[DFT (r2SCAN)] bismuth at the Σ7 (321)[-111] symmetric tilt grain boundary in body-centered cubic molybdenum, solute on the Mo site 2.3 Å away from the interface plane, boundary area of 0.93 nm² per solute atom (remark: this method missed its lab check): E_seg relative to a substitutional site in bulk Mo (negative if bound) = -1.06 eV